Computed values

- PdNiCo2 (P4/nmm): LDA longitudinal sound velocity vl (polycrystalline) 6.143 km s⁻¹, vt (polycrystal) 3.252 km s⁻¹, ΘD (elastic) 484.0 K